Simulation summary

Compound & Space group & Method & Result \\
\hline
Pm2GeCl2 & R-3m & r²SCAN+rVV10 & ΔE(VB1–VB2) 0.00 eV \\
CaB9N & R-3m & r2SCAN meta-GGA & B/G 1.20; longitudinal sound velocity vL 12.7 km s⁻¹; vt 7.99 km s⁻¹; mean acoustic wave velocity 8.79 km s⁻¹; θD 1296 K; lower limit of lattice thermal conductivity 3.9 W/(m K) \\
ZrTa2Ga4 & I4/mmm & r2SCAN meta-GGA & Zr 4d orbital occupancy per atom 3.0; occupied Zr 4d band center relative to the Fermi level -2.01 eV; Ta 5d orbital occupancy per atom 4.2; occupied Ta 5d band center relative to the Fermi level -2.48 eV; Ga 4s orbital occupancy per atom 1.0; occupied Ga 4s band center relative to the Fermi level -7.44 eV \\
NaTl3MnCl6 & R-3c & r²SCAN+U+rVV10 & average manganese spin moment with its induced spin polarisation included 5 μ_B \\
GdAu & Cmcm & r2SCAN meta-GGA & Gd 5d orbital occupancy per atom 2.2; occupied Gd 5d band center relative to the Fermi level -2.43 eV; Gd 4f orbital occupancy per atom 7.1; occupied Gd 4f band center relative to the Fermi level -5.73 eV; Au 5d orbital occupancy per atom 9.5; occupied Au 5d band center relative to the Fermi level -5.15 eV \\
Re6IrPd & P-6m2 & r2SCAN meta-GGA & L* (CIELAB colour) 79; CIELAB red-green coordinate a* 1; color parameter b* -3; colour coordinate C* (CIELAB) 4 \\
half-Heusler YAuSn & F-43m & r2SCAN meta-GGA & ΔE(VB1–VB2) 0.00 eV \\
Ca2YPt & Amm2 & r2SCAN meta-GGA & imaginary part of the interband dielectric function at 0.5 eV 55; imaginary part of the interband dielectric function at 0.75 eV 50; imaginary part of the interband dielectric function at 1 eV 37; imaginary part of the interband dielectric function at 1.25 eV 28; imaginary part of the interband dielectric function at 1.5 eV 19; imaginary part of the interband dielectric function at 2 eV 9.3 \\